Within HSE06@PBE, the hafnium zirconium tin sulfide HfZr₂SnS₈ (space group I-4, No. 82) (under 4 GPa pressure) is found to have a computed energy gap of 1.9 eV.
Within GGA-PBE, GeSiO4 (space group C2) (+3% biaxial strain in the (001) plane) is found to have a longest Ge bond length in the first coordination shell of 1.759 Å and an ε_zz (z normal to the (001) plane) of -0.604 %.